Computed values

| formula | space group | case | functional | result |
|---|---|---|---|---|
| rhombohedral Sc₂Co₃Al | R-3m, rhombohedral | - | RPA@r²SCAN | ΔEf -0.36 eV per atom |
| hexagonal Ti₆AgSn₂ | P-62m, hexagonal | - | HSE06 | computed VBM–CBM gap 0.00 eV |
| rhombohedral molybdenum sesquioxide (Mo₂O₃) | R-3c, rhombohedral | +1% [11-20] uniaxial strain | TASK | computed VBM–CBM gap 0.00 eV |
| orthorhombic Nb₅Ga | Cmmm, orthorhombic | - | r2SCAN | min. optical phonon freq. at Γ (imag. as negative) 100.2 cm⁻¹ |
| cubic MgYCuZn | F-43m, cubic | - | PET-MAD-S 1.6 (machine-learned potential) | min. optical phonon freq. at Γ (imag. as negative) 95.13 cm⁻¹ |
| Ta4FeCo | I422 | - | r2SCAN | volume 15.4 Å³ per atom |
| orthorhombic LuTiNO₂ | I2₁2₁2₁, orthorhombic | - | HSE06 | D_calc 7.945 g/cc; average nearest-neighbour interatomic distance 2.019 Å; length of lattice vector a 5.386 Å; lattice constant b 5.464 Å; lattice constant c 7.637 Å; mean distance between the lutetium site and the 5 closest atoms 2.284 Å |
| tetragonal LaCr₂Ge₂C | P4/mmm, tetragonal | - | MACE-MPA-0 (machine-learned potential) | max. Γ phonon freq. (computed cell) 505.3 cm⁻¹ |